First-principles data

| Formula | Method | Remark | Shortest I–Ti bond length between adsorbate and surface [Å] | Shortest C–Ti bond length between adsorbate and surface [Å] | Largest I-Si bond length inside the adsorbate [Å] | Length of the Si–C bond in the adsorbed state [Å] | max. C-C bond length (adsorbate) [Å] |
|---|---|---|---|---|---|---|---|
| cyclo[CH(SiI3)CHCHCHCH] adsorbed on Si/Ti-terminated C54-TiSi2(131) (axes a < b < c) | rev-vdW-DF2 | some starts fell apart, so it may be short-lived | 2.83 | 2.32 | 2.66 | 1.97 | 1.50 |